Within DFT (r2SCAN), a freestanding 0.65-nm-diameter nanowire oriented along the [100] direction of CoSi in No. 198 (14 atoms per repeat, as Co7Si7, 300 K, current along the wire) (remark: not checked against measurements; partly reconstructed from the ideal cut; magnetic here, unlike the bulk, perhaps spuriously; very sensitive to the Fermi level) is found to have a ballistic conductance of 1.55 G₀, a specific ballistic conductance G_b/A of 0.358 ×10¹⁵ S/m², a Sharvin conductance per unit area relative to the bulk value of 5.44, a conductivity normalised by its bulk value at the same constant τ of 9.90 and a majority-spin fraction of the ballistic conductance of 35 %.
Within rev-vdW-DF2, a coherent epitaxial W layer on clean TaC(100) (remark: the same calculation in r2SCAN+rVV10 missed its lab check on wetting) is found to have an energy change per atom on transferring metal from its unstrained bulk to monolayer 1 (negative when it wets) of 1.76 eV, a layer 2 addition energy per atom, relative to the equilibrium bulk metal of -0.40 eV, a layer 3 addition energy per atom, relative to the equilibrium bulk metal of 0.30 eV, an areal energy cost of depositing the first monolayer from the bulk metal (negative if favorable) of 2.84 J/m2 and an adsorption energy per atom of the first monolayer, free-atom reference (positive = exothermic) of 6.97 eV.
Within LAK on r2SCAN geometries, a Ga atom (neighbours O at 1.83, 1.86, 2.02 and 2.10 Å; nearest metal Ga at 2.97 Å; 3.67 Å from the defect) at an O vacancy (charge +1; the missing O was bonded to 3 Ga; nearest metals Ga at 1.8 Å, Ga at 1.8 Å, Ga at 2.0 Å, Ga at 3.3 Å and Ga at 3.5 Å) in non-crystalline In-Ga oxide of metal composition In:Ga = 1:5 (remark: a learned potential made the glass; this form is never the stable one in HSE06) is found to have a s-channel spin population in the atom's projector augmented-wave sphere of 0.009 electrons, a p-orbital spin population in the atom's PAW sphere of 0.007 electrons and an on-site d spin population (PAW sphere) of 0.001 electrons.
Within rev-vdW-DF2, a single tungsten adatom supported on monolayer HfS2 in the 1T phase (remark: the same calculation in r2SCAN+rVV10 missed its lab check on barriers) is found to have an adatom migration barrier for hopping in the most favorable direction of 0.995 eV.